DFT results

Task: estimate the transition-state theory on HSE06-D3(BJ)//r2SCAN+rVV10 with a ωB97M-V cluster correction result for the reaction GeH3SiH3(g) + H* → SiH3* + GeH4(g) (exchange with a surface group; the molecule's Si atom gives one of its own H atoms to the leaving group, and takes the surface's) at a surface Si atom on (110)-oriented Si surface capped with H atoms (in-plane supercell area of 1.25 nm²) (remark: not checked against measurements).
Answer: log10 of the reaction rate per free site (s⁻¹) from the gas phase at 1 Torr and 400 °C -10.3, log10 of the reaction rate per free site (s⁻¹) from the gas phase at 1 Torr and 600 °C -7.3, log10 of the reaction rate per free site (s⁻¹) from the gas phase at 1 Torr and 800 °C -5.3, log10 of the reaction rate per free site (s⁻¹) from the gas phase at 1 Torr and 1000 °C -4.0, log10(k/s⁻¹) from the adsorbed state at 400 °C -2.2 and log10(k/s⁻¹) from the adsorbed state at 600 °C 1.1

Task: estimate the r2SCAN+rVV10 result for the reaction B-O + NH3 → B-NH2 + H-O of one molecule with one B-O bond in B/P co-doped amorphous silica (3 B and 2 P per 14 Si, Si28B6P4O75 supercell) (at one 1.36 Å bond picked as typical, with the attacked B bonded to 3 O, and the leaving O to 1 B and 1 Si at an angle of 127° to the bond, before the molecule comes) (remark: the glass is a bond-switching model).
Answer: net charge on the attacked B by Bader partitioning 2.42 e and net atomic charge of the leaving O from Bader analysis -1.62 e

Q: What does LAK on r2SCAN geometries give for a Zn atom (neighbours O at 1.87, 2.02, 2.08 and 2.20 Å; H at 1.69 Å; nearest metal In at 2.90 Å; 1.69 Å from the defect) at interstitial H (charge 0; as H on metal; nearest metals Zn at 1.7 Å, In at 2.4 Å, Zn at 2.7 Å, Zn at 3.0 Å and Zn at 3.8 Å) in low-density amorphous InGaZnO4 (5.53 g/cm³) (remark: a learned potential made the glass; the structure isn't a minimum in HSE06; this form is never the stable one in HSE06)?
A: The integrated s spin density within the atom's PAW sphere is -0.014 electrons, the p-electron spin moment of the atom within its PAW sphere is 0.011 electrons and the d-orbital spin population in the atom's PAW sphere is 0.099 electrons.

Q: What does PBEsol Born charges give for the cell's unreacted O-H bonds (11, held in place) around the step O-H* + O-HfCl3* → (O)2HfCl2* + HCl (earlier: HfCl4 binds at O-H and loses Cl as HCl) on surface-hydroxylated α-Al2O3(0001) with bridge-bonded OH at an areal density of 15.3 nm⁻² (in-plane cell area of 1.4 nm²) (remark: not checked against measurements; rough, from few k-points)?
A: The integrated molar absorption coefficient summed over their IR stretching bands (before the step, field normal to the surface) is 63 km/mol.

Q: What does rev-vdW-DF2 give for the surface reaction HCHO_ads → HCO_ads + H_ads on CoSi2(110), Co/Si termination (remark: this method missed its lab check)?
A: The activation energy (Ea) relative to the adsorbed reactant state is 0.88 eV and the Ea,app (from the gas-phase reactant) is -1.07 eV.

Task: estimate the PBEsol result for anatase TiO2:Sr,Ta (1 Sr and 2 Ta at Ti sites, 8-formula-unit cell) (most stable configuration found, cell and ions fully relaxed, P1 symmetry, ideal anatase axes (a ≤ b), single-domain response at fixed strain, T = 0 K) (remark: the same calculation in r2SCAN+rVV10 missed its lab check; the field probably drives it into or near another form; the cell is polar, so this may be a frozen ferroelectric's response).
Answer: b-axis relative permittivity between −1 and +1 MV/cm 85.9, electric-field-induced polarisation at 1 MV/cm along the stiffer of +b and −b 5.86 μC/cm2, energy-storage density W at E = 1 MV/cm (E ∥ b, stiffer polarity) 3.02 J/cm³, b-axis polarisation at 1 MV/cm relative to zero field (softer sense) 9.18 μC/cm2 and energy storage density at 1 MV/cm along b, in the softer direction 5.12 J/cm³

Task: estimate the rev-vdW-DF2//r2SCAN+rVV10 result for the reaction [C2F3O2]* + Hf(NMe2)4 → NMe2* + [C2F3O2]Hf(NMe2)3* (Hf(NMe2)4 = tetrakis(dimethylamido)hafnium) at a full inhibitor layer of CF3COOH (bound by CF3COOH → C2O2F3* + ½ H2; 6.3 per nm²), less one molecule per cell, on bare Ru(0001) (1.57 nm² cell) (remark: not checked against measurements).
Answer: reaction energy to the adsorbed products, relative to the separated reactants -1.12 eV

Task: estimate the TASK result for interstitial H near the interface of pseudomorphic Al0.5Ga0.5N on GaN(0001) (2.4 Å into the Al0.5Ga0.5N from interface 1, the Ga face, (0001), of GaN against Al0.5Ga0.5N, bonded to 1 N at charge +1, bonded to 2 Al + 1 Ga at charge -1) (remark: one site in one model; shallow levels aren't counted; its depth differs with its charge).
Answer: stable defect charge at EF − EV = 0, with EV that of GaN 1 e and favored charge state under n-type-limit conditions, EF = EC of GaN -1 e

Q: What does harmonic transition-state theory on RPBE//rev-vdW-DF2 give for CHOH* dissociation to HCO* + H* at the (211) surface of iridium?
A: The log10 of the forward rate constant in s⁻¹ at 200 °C is 7.3, the log10 of the forward rate constant in s⁻¹ at 300 °C is 8.4, the log10 of the forward rate constant in s⁻¹ at 400 °C is 9.1 and the log10 of the reverse reaction rate per site in s⁻¹ at unit coverages and 300 °C is 2.5.

Q: What does scalar-relativistic r2SCAN give for an isolated pair of neutral Ne and K atoms (lowest electronic state found, the interaction energy over the bare nuclei's repulsion) (remark: not checked against measurements)?
A: The screening function at an interatomic distance of 0.125 Å is 0.442, the screening function at an interatomic distance of 0.15 Å is 0.390, the screening function at an interatomic distance of 0.2 Å is 0.303, the screening function at an interatomic distance of 0.25 Å is 0.238, the screening function at an interatomic distance of 0.3 Å is 0.191 and the screening function at an interatomic distance of 0.35 Å is 0.157.

Q: What does r2SCAN+rVV10 on r2SCAN geometries give for an La atom dissolved interstitially in amorphous SiO2 (defect charge 0, energetically preferred site of each cell, arithmetic mean over cells) (remark: not checked against measurements; a learned potential made the glass)?
A: The E_sol (ref. bulk La) is -0.12 eV and the solution energy with a gas-phase La atom as reference is -4.33 eV.

Task: estimate the r2SCAN+rVV10//rev-vdW-DF2 result for NO on NiAl(110) with mixed Al/Ni termination (in-plane cell area 0.94 nm²) (remark: not checked against measurements).
Answer: ΔE_ads per adsorbate (mean, 1.1 nm^-2, negative = exothermic) -2.14 eV, ΔE_ads per adsorbate (mean, 2.1 nm^-2, negative = exothermic) -2.05 eV, ΔE_ads per adsorbate (mean, 4.3 nm^-2, negative = exothermic) -1.96 eV, ΔE_ads per adsorbate (mean, 5.3 nm^-2, negative = exothermic) -1.86 eV, ΔE_ads per adsorbate (mean, 13.8 nm^-2, negative = exothermic) -1.42 eV and ΔE_ads per adsorbate (mean, 14.9 nm^-2, negative = exothermic) -1.33 eV

Q: What does HSE06-D3(BJ)//r2SCAN+rVV10 give for the reaction Ru(tmm)(CO)3 → RuC7H6O3(CH3)* (in which the surface's Si-C bond parts, with what it took from the surface in brackets; Ru(tmm)(CO)3 = tricarbonyl(trimethylenemethane)ruthenium) on amorphous SiO2 with 4.1 Si-CH3 per nm² (1.45 nm² cell) (remark: not checked against measurements; may include the release of crowding strain; one patch of a glass that a learned potential made; the slab may have a lower form)?
A: The reaction energy to the adsorbed products, relative to the separated reactants is 0.02 eV.

Q: What does RPBE on r2SCAN+rVV10 geometries give for one Pd atom on free-standing pristine monolayer 1T-PtSe2 (remark: not checked against measurements; may not be converged)?
A: The through-sheet diffusion barrier from where the atom lands is 2.33 eV.

Task: estimate the r2SCAN on HSE06 geometries result for the Ga self-interstitial (Ga_{i}) in cubic GaP (charge +2, spin 1/2, about Td symmetry, nucleus: P with 4 Ga at 2.35 to 2.36 Å, 9.74 Å from the atom with the most spin, mean of 12 alike).
Answer: site spin magnetisation (Voronoi-cell integration) 0.004 electrons

Q: What does ωB97M-V/SMD//B3LYP-D4 give for the first transition state in the aqueous cleavage of the Ge-S bond of Ge(OH)3-SGeH3 (a cluster model of sulfur-passivated germanium) by HF (3 further explicit waters, etchant at 1 mol/L, associative path; at this point: Ge-F forms)?
A: The Wiberg index of the scissile Ge–S bond to the leaving group is 1, the charge of the central Ge in Knizia's intrinsic atomic orbital scheme is 1.50 e, the IAO-derived partial atomic charge on the S being displaced is -0.43 e and the Ge-F Wiberg bond order (forming bond) is 0.13.

Q: What does LDA give for a stack of WS2, MoS2 and WS2 (bottom to top) in AbA BcB CaC stacking (sites lettered from the bottom, anions in capitals, strained to a common lattice) (remark: not checked against measurements; the LDA lacks long-range dispersion)?
A: The layer-layer binding energy per vdW interface is 12.47 meV Å⁻².

Q: What does r2SCAN+rVV10 give for the band of the symmetric C-H stretch of CH2 bonded to C and N (2 modes per cell) at the reacting site after the step O-H* + Hf(NEtMe)4 → O-Hf(NEtMe)3* + HNEtMe on Ge(100)-(2×1) with 0.5 ML OH and 0.5 ML H (one of each on every dimer, OH all on one side of the row) (in-plane cell area of 1.3 nm²) (remark: the product may have lower forms)?
A: The average bond length for the stretching mode is 1.104 Å and the bond-projected interatomic force constant in Cartesian coordinates is 26.5 eV/Å².

Q: What does CCSD(T)//ωB97X-D3(BJ) give for the gas-phase dissociative ionization e⁻ + SiH3(OEt) → SiH2(OEt) + H⁺ + 2 e⁻ (remark: not checked against measurements)?
A: The thermochemical threshold Eth(0 K) is 17.54 eV.

Q: What does HSE06 give for Sb substituting for B (Sb_{B}) in h-BN (atoms exchanged with reservoirs of the pure elements) (remark: not checked against measurements)?
A: The defect formation enthalpy with the Fermi energy at midgap is 6.87 eV, the defect charge state q (EF at midgap) is 0.00 e, the formation energy in the +2 charge state with the Fermi level at the valence band maximum is 5.78 eV, the formation energy in the +1 charge state with the Fermi level at the valence band maximum is 6.17 eV, the formation energy in the 0 charge state with the Fermi level at the valence band maximum is 6.87 eV and the formation energy in the -2 charge state with the Fermi level at the valence band maximum is 16.75 eV.

Task: estimate the harmonic transition-state theory on optB88-vdW//rev-vdW-DF2 result for the reaction Cu(cyclo[CCH2CH2CHCHCH2CH2CH])(hfac)* → Cu(hfac)* + cyclo[CCH2CH2CHCHCH2CH2CH]* on Al-terminated θ-CuAl2(001) (hfac: hexafluoroacetylacetonate) (remark: the same calculation in rev-vdW-DF2 missed its lab check on barriers; the surface itself rearranges; the saddle has no imaginary mode on a rigid slab).
Answer: log10 of the forward rate constant in s⁻¹ at 200 °C 2.2, log10 of the forward rate constant in s⁻¹ at 300 °C 4.0 and log10 of the forward rate constant in s⁻¹ at 400 °C 5.3

Q: What does r2SCAN ΔSCF on r2SCAN+rVV10 geometries give for a C atom (in C14H17Ru; bonded to 3 H and C; one of 2 alike) of reacted Ru(EtCp)2 (split into C14H17Ru (on Al and Ru) and H (on Ru)) on RuAl(110) (clean surface) (surface coverage 1.00 nm⁻²) (remark: not checked against measurements; other products may be lower)?
A: The initial-state part of the C 1s shift (relative to C bonded to 3 H and C in gaseous Ru(EtCp)2, after adding the adsorbate-free surface's work function) is 1.30 eV.

Task: estimate the optB88-vdW//r2SCAN+rVV10 result for the reaction N-H* + MoCl5 → N-MoCl4* + HCl at a full inhibitor layer of butylamine (bound by BuNH2 → C4H11N*; 1.7 per nm²) on amorphous Si3N4 with 4.3 NH2 and 4.3 NH per 100 Å² of surface (A = 1.16 nm² per cell) (remark: not checked against measurements; an unconfirmed saddle; its edge-sharing tetrahedra may be unusually reactive; one patch of a glass that a learned potential made; the slab has a lower form).
Answer: ETS relative to the separated reactants -1.91 eV, activation energy from the adsorbed state 0.41 eV and ΔE‡ shift of the TS level by the inhibitor (inhibited − uninhibited, best site on each) -0.89 eV

Task: estimate the PW6B95-D3(BJ)//ωB97X-D3(BJ) result for the gas-phase reaction AlH(CH3)2 + HCOOH → AlH(HCOO)(CH3) + CH4.
Answer: ΔH_rxn at 298 K -214.8 kJ mol⁻¹